DFT results

[DFT-LDA] (100)-oriented Hg2Zn3S4Se surface (I-4m2), 7.9 Å film: ionisation energy = 5.9 eV
[r²SCAN+rVV10] (100)-oriented AgCd2AlO4 surface (I-42m), 7.6 Å film: ionisation energy = 6.8 eV
[HSE06 hybrid DFT] (110)-oriented Fr2TeS2 surface (Cmc2_1), 12.8 Å film: ionisation energy = 4.0 eV
[r2SCAN meta-GGA] (100)-oriented MgZn2S3 surface (Cmc2_1), 17.4 Å film: ionisation energy = 6.7 eV
[r2SCAN meta-GGA] Mg2C3 (dimagnesium tricarbide) (Pnnm), (100) surface plane, 13.2 Å film: ionisation energy = 4.9 eV
[DFT-LDA] WTe2 (tungsten(IV) telluride), selenium-for-tellurium substitution in a sheet, 4.17% Se: ionisation energy = 5.0 eV
[r2SCAN meta-GGA] GdNbO4 (C2/c), (110) surface, 9.6 Å film: ionisation energy = 5.4 eV
[DFT (PBEsol)] (100)-oriented Fr2HgF2Cl2 surface (I4/mmm), 12.4 Å film: ionisation energy = 5.4 eV